Relaxed structures from a DFT study of these cases:
- MoO2Cl2 adsorbed on a full inhibitor layer of (dimethylamino)dimethyl(3,3,3-trifluoropropyl)silane (bound by SiMe2(C2H4CF3)(NMe2) + H* → SiC5H10F3* + C2H7N; 2.1 per nm²) on amorphous SiO2 with 4.1 OH per nm²
- the reaction O-H* + MoO2Cl2 → O-MoO2Cl* + HCl at a full inhibitor layer of (dimethylamino)dimethyl(3,3,3-trifluoropropyl)silane (bound by SiMe2(C2H4CF3)(NMe2) + H* → SiC5H10F3* + C2H7N; 2.1 per nm²) on amorphous SiO2 with 4.1 OH per nm²
- the reaction O-[C5H10F3Si]* + MoO2Cl2 → O-MoOCl2(O[C5H10F3Si])* at a full inhibitor layer of (dimethylamino)dimethyl(3,3,3-trifluoropropyl)silane (bound by SiMe2(C2H4CF3)(NMe2) + H* → SiC5H10F3* + C2H7N; 2.1 per nm²) on amorphous SiO2 with 4.1 OH per nm²
- MoO2Cl2 adsorbed on a full inhibitor layer of (dimethylamino)dimethyl(3,3,3-trifluoropropyl)silane (bound by SiMe2(C2H4CF3)(NMe2) + H* → SiC5H10F3* + C2H7N; 2.1 per nm²), less one molecule per cell, on amorphous SiO2 with 4.1 OH per nm²
- the reaction O-H* + MoO2Cl2 → O-MoO2Cl* + HCl at a full inhibitor layer of (dimethylamino)dimethyl(3,3,3-trifluoropropyl)silane (bound by SiMe2(C2H4CF3)(NMe2) + H* → SiC5H10F3* + C2H7N; 2.1 per nm²), less one molecule per cell, on amorphous SiO2 with 4.1 OH per nm²
- the reaction O-[C5H10F3Si]* + MoO2Cl2 → O-MoOCl2(O[C5H10F3Si])* at a full inhibitor layer of (dimethylamino)dimethyl(3,3,3-trifluoropropyl)silane (bound by SiMe2(C2H4CF3)(NMe2) + H* → SiC5H10F3* + C2H7N; 2.1 per nm²), less one molecule per cell, on amorphous SiO2 with 4.1 OH per nm²

They can include metastable forms and reference structures, such as a clean host or a free molecule. Learned potentials proposed many of the starting structures, and made any amorphous part.

A slab (C10Cl2F6H30MoO62Si31), relaxed in r2SCAN+rVV10 with the first 34 atoms held:
142
Lattice="12.0481 0 0 -0.1842 12.0409 0 0 0 27.5" pbc="T T F"
H 6.495 8.504 6
H 1.397 2.37 6.221
H 5.891 4.253 6.189
H 11.44 11.547 6.235
O 0.269 11.591 6.618
O 0.771 2.226 6.933
O 8.161 3.645 7.092
H 10.633 4.226 7.212
Si 6.606 3.958 7.436
Si 6.571 8.685 7.449
Si 0.771 0.764 7.654
O 7.192 10.182 7.743
H 2.94 4.14 7.884
Si 9.444 3.98 8.027
O 5.941 2.668 8.148
O 7.549 7.546 8.092
O 5.076 8.57 8.086
O 2.237 0.405 8.21
O 6.488 5.182 8.481
O 9.145 0.083 8.704
O 11.695 0.874 8.784
O 9.067 5.368 8.81
O 3.884 10.753 8.875
O 9.703 2.679 8.951
Si 7.654 6.183 8.968
Si 7.948 10.878 9
Si 3.326 0.06 9.347
Si 10.2 1.178 9.301
Si 4.285 9.267 9.312
O 8.806 9.659 9.647
O 2.968 8.441 9.835
O 6.863 11.426 10.101
O 5.329 9.28 10.562
O 2.308 11.819 10.685
Si 3.022 4.289 9.324
O 3.032 5.886 9.452
O 4.477 1.161 9.66
Si 5.371 2.512 9.673
O 4.388 3.743 9.991
O 1.806 3.571 10.12
O 7.341 6.425 10.543
Si 2.844 7.014 10.559
O 6.532 2.627 10.817
O 10.35 1.106 10.903
O 1.386 6.769 11.23
Si 9.187 9.488 11.212
O 10.672 10.022 11.439
O 11.741 3.282 11.542
Si 1.311 3.298 11.641
O 4.116 7.031 11.583
O 9.016 7.979 11.726
Si 7.091 11.508 11.709
O 9.05 3.187 11.785
Si 10.465 2.37 11.922
Si 4.959 8.395 11.913
O 7.971 0.867 12.031
Si 7.617 2.442 12.017
Si 7.68 7.093 11.969
Si 1.995 0.279 12.13
O 8.134 10.342 12.111
O 1.951 1.909 12.199
O 0.308 11.81 12.318
O 6.398 7.955 12.502
O 1.755 4.563 12.589
Si 1.164 6.083 12.688
O 5.847 11.374 12.741
Si 11.409 10.599 12.755
O 3.995 9.246 12.884
O 8.037 6.069 13.166
O 11.707 6.011 13.299
O 0.203 9.339 13.31
O 2.704 11.577 13.258
O 10.743 1.846 13.415
O 7.139 2.772 13.531
O 1.895 7.169 13.664
O 10.326 11.24 13.773
Si 3.325 10.255 13.965
H 7.713 10.092 14.115
F 3.839 2.186 14.331
Si 1.074 8.43 14.326
Si 10.306 0.676 14.448
Si 5.886 11.356 14.396
Si 8.346 6.396 14.73
O 8.757 0.939 14.784
O 7.109 10.348 14.83
Si 7.43 1.872 14.89
Si 11.438 6.228 14.911
O 2.231 9.438 14.861
O 4.505 10.741 14.943
O 6.236 0.781 15.005
O 8.083 7.964 15.047
H 3.964 6.845 15.091
H 1.39 2.454 15.165
H 2.277 3.97 15.191
O 9.857 6.071 15.154
H 6.457 5.396 15.341
O 0.004 7.706 15.317
C 3.436 2.292 15.619
O 7.369 5.456 15.646
O 11.285 0.847 15.727
C 2.135 3.028 15.722
O 0.149 5.115 15.763
F 3.371 1.046 16.125
H 7.557 3.762 16.093
C 3.855 6.469 16.11
O 7.498 2.797 16.186
H 4.324 5.483 16.179
F 4.437 2.93 16.276
H 2.785 6.319 16.279
H 11.147 0.209 16.435
O 5.868 8.377 16.55
Cl 9.752 9.957 16.559
Mo 7.641 8.876 16.675
H 10.377 2.914 16.929
H 3.125 9.609 17.143
C 1.69 3.259 17.166
Si 0.237 4.448 17.288
Si 4.596 7.635 17.362
H 1.438 2.305 17.636
C 10.668 3.641 17.688
H 2.525 3.675 17.739
H 9.872 4.386 17.772
O 8.123 7.794 17.842
Cl 6.943 10.725 17.908
C 3.479 8.986 17.963
H 1.521 6.344 18.246
H 6.154 6.064 18.399
C 0.604 5.81 18.504
H 11.84 6.54 18.543
H 2.61 8.568 18.478
H 10.722 3.115 18.645
H 4.013 9.629 18.667
C 5.3 6.637 18.777
H 4.542 5.893 19.052
H 0.731 5.404 19.512
H 6.429 8.222 19.773
C 5.709 7.435 20.012
H 4.849 7.914 20.484
F 7.471 5.97 20.61
C 6.35 6.568 21.062
F 5.521 5.586 21.478
F 6.694 7.281 22.152

A slab (C10Cl2F6H30MoO62Si31), relaxed in r2SCAN+rVV10 with the first 34 atoms held:
142
Lattice="12.0481 0 0 -0.1842 12.0409 0 0 0 27.5" pbc="T T F"
H 6.495 8.504 6
H 1.397 2.37 6.221
H 5.891 4.253 6.189
H 11.44 11.547 6.235
O 0.269 11.591 6.618
O 0.771 2.226 6.933
O 8.161 3.645 7.092
H 10.633 4.226 7.212
Si 6.606 3.958 7.436
Si 6.571 8.685 7.449
Si 0.771 0.764 7.654
O 7.192 10.182 7.743
H 2.94 4.14 7.884
Si 9.444 3.98 8.027
O 5.941 2.668 8.148
O 7.549 7.546 8.092
O 5.076 8.57 8.086
O 2.237 0.405 8.21
O 6.488 5.182 8.481
O 9.145 0.083 8.704
O 11.695 0.874 8.784
O 9.067 5.368 8.81
O 3.884 10.753 8.875
O 9.703 2.679 8.951
Si 7.654 6.183 8.968
Si 7.948 10.878 9
Si 3.326 0.06 9.347
Si 10.2 1.178 9.301
Si 4.285 9.267 9.312
O 8.806 9.659 9.647
O 2.968 8.441 9.835
O 6.863 11.426 10.101
O 5.329 9.28 10.562
O 2.308 11.819 10.685
Si 3.023 4.288 9.324
O 3.034 5.885 9.451
O 4.477 1.16 9.66
Si 5.372 2.512 9.674
O 4.388 3.743 9.992
O 1.807 3.57 10.122
O 7.338 6.424 10.542
Si 2.845 7.014 10.557
O 6.531 2.626 10.82
O 10.35 1.105 10.903
O 1.385 6.768 11.226
Si 9.186 9.486 11.212
O 10.673 10.013 11.436
O 11.741 3.282 11.541
Si 1.31 3.297 11.642
O 4.114 7.032 11.584
O 9.014 7.976 11.726
Si 7.091 11.509 11.708
O 9.051 3.186 11.786
Si 10.465 2.369 11.922
Si 4.958 8.396 11.914
O 7.973 0.867 12.03
Si 7.618 2.441 12.018
Si 7.678 7.091 11.968
Si 1.993 0.278 12.131
O 8.133 10.34 12.111
O 1.95 1.908 12.203
O 0.307 11.807 12.31
O 6.396 7.954 12.503
O 1.752 4.564 12.589
Si 1.161 6.084 12.684
Si 11.41 10.594 12.75
O 5.846 11.379 12.74
O 3.996 9.249 12.885
O 8.036 6.065 13.163
O 11.702 6.016 13.288
O 0.208 9.339 13.31
O 2.698 11.577 13.264
O 10.746 1.843 13.414
O 7.142 2.769 13.533
O 1.894 7.166 13.662
O 10.325 11.235 13.763
Si 3.324 10.256 13.969
H 7.708 10.093 14.098
F 3.869 2.187 14.322
Si 1.075 8.427 14.326
Si 10.31 0.669 14.443
Si 5.887 11.359 14.395
Si 8.347 6.394 14.726
O 8.762 0.931 14.782
O 7.11 10.348 14.82
Si 7.44 1.87 14.89
Si 11.437 6.226 14.903
O 2.233 9.435 14.865
O 4.505 10.747 14.944
O 6.244 0.781 15.01
O 8.093 7.966 15.035
H 2.264 3.943 15.131
H 3.961 6.87 15.105
H 1.433 2.398 15.225
O 9.857 6.064 15.152
H 6.452 5.408 15.342
O 0.005 7.702 15.315
C 3.496 2.331 15.614
O 7.365 5.461 15.645
O 11.293 0.829 15.72
C 2.174 3.03 15.722
O 0.153 5.106 15.741
H 7.555 3.763 16.089
C 3.855 6.482 16.12
F 3.484 1.108 16.17
O 7.528 2.797 16.185
F 4.495 3.027 16.215
H 4.307 5.488 16.17
H 2.785 6.35 16.298
H 11.15 0.189 16.426
O 5.881 8.38 16.547
Cl 9.763 9.962 16.547
Mo 7.652 8.882 16.66
H 10.453 2.858 16.917
C 1.769 3.332 17.165
H 3.068 9.531 17.188
Si 0.264 4.457 17.271
Si 4.625 7.625 17.374
H 1.583 2.399 17.703
C 10.73 3.586 17.679
H 2.601 3.823 17.68
H 9.912 4.304 17.783
O 8.14 7.801 17.826
Cl 6.957 10.731 17.893
C 3.519 8.969 18.006
H 1.437 6.435 18.222
H 6.187 6.025 18.367
C 0.551 5.848 18.474
H 11.744 6.529 18.496
H 10.816 3.054 18.629
H 2.717 8.552 18.621
H 4.09 9.669 18.619
C 5.347 6.605 18.764
H 4.582 5.869 19.042
H 0.683 5.461 19.488
H 6.557 8.113 19.778
C 5.785 7.376 20.007
H 4.949 7.91 20.464
F 7.422 5.778 20.638
C 6.351 6.472 21.071
F 5.445 5.565 21.495
F 6.744 7.172 22.153
